Simulation summary

GGA-PBEsol gives HfSn3O8 [P2/m, #10] a cell parameter a of 4.791 Å, a length of lattice vector b of 3.206 Å, a c of 9.578 Å, a calculated density of 7.480 g cm⁻³, a ⟨d_NN⟩ of 2.070 Å and an interaxial angle β in the conventional cell of 90.22 deg.